Within r²SCAN, RbWF6 (space group R-3) (remark: doubtful: the cells may be in different spin or electronic states, so their differences needn't come from the stated change) is found to have a DOS near EF (about ±0.2 eV) of 1.946 states/eV per atom.
Within GGA-PBEsol, YScPdPt (space group Amm2) (at the lattice parameters of YScPdCu) is found to have a DOS near EF (about ±0.2 eV) of 0.706 states/eV per atom, a ⟨vF⟩ of 4.063 10⁵ m/s, a direction-averaged Drude plasma frequency of 4.309 eV and a directionally averaged resistivity–mean free path product of 12.48 10⁻¹⁶ Ω m².
La3As2Te (space group Immm) was studied in LAK, where its DOS near EF (about ±0.2 eV) equals 0.320 states/eV per atom.
Within HSE06, MoPtAl2 (space group P4/mmm) is found to have a DOS near EF (about ±0.2 eV) of 0.433 states/eV per atom, a ⟨vF⟩ of 3.242 10⁵ m/s, a ν_VRH of 0.316, a polycrystalline longitudinal elastic wave velocity vl of 5.592 km/s, a transverse wave speed cT in a polycrystalline solid of 2.900 km/s and a Debye temperature from elastic constants of 395.5 K.
Ba2MgAu (space group Amm2) was studied in r2SCAN+SOC, where its DOS near EF (about ±0.2 eV) equals 0.772 states/eV per atom and its ⟨vF⟩ equals 3.206 10⁵ m/s.
BaLaGa2Ge2 (space group P-3m1) was studied in AM05, where its DOS near EF (about ±0.2 eV) equals 0.455 states/eV per atom.
Within r²SCAN, TiCuAl (space group P4/nmm) is found to have a DOS near EF (about ±0.2 eV) of 0.608 states/eV per atom, a direction-averaged Drude plasma frequency of 3.884 eV, an in-plane Drude plasma frequency of 4.059 eV, a directionally averaged resistivity–mean free path product of 13.80 10⁻¹⁶ Ω m², a basal-plane resistivity scaling figure of merit (ρ0λ) of 12.14 10⁻¹⁶ Ω m² and a ρλ along the c-axis of 18.97 10⁻¹⁶ Ω m².
Within BEEF-vdW, Cd2SnSiAs4 (space group I-42m) (+3.6% strain along [100], no Poisson relaxation) is found to have a DOS near EF (about ±0.2 eV) of 0.176 states/eV per atom, a strain-induced change in total energy of 6.666 meV atom⁻¹ and a σ (uniaxial, tension positive) of 2.245 GPa.